Calculated properties

Q: What does r²SCAN give for Ni in bcc W at the Σ = 3 symmetric tilt boundary, GB plane (111), rotation axis [1-10] (1 solute atom per 0.70 nm²) (remark: this method missed its lab check)?
A: The segregation energy at the most stable site, relative to a substitutional site in bulk W (negative = favorable segregation) is -2.06 eV.